DFT results

H_i in the interfacial region of SiO2 on Si(001), 2.7 Å inside a-SiO2 from interface 1, coordinated by 1 O (q = +1) or 1 Si (q = -1)
functional: HISS
remark: one site in one model; a metastable level in HSE06; the same calculation in HSE06 missed its lab check
transition level above valence band of Si (0/-1): 0.89 eV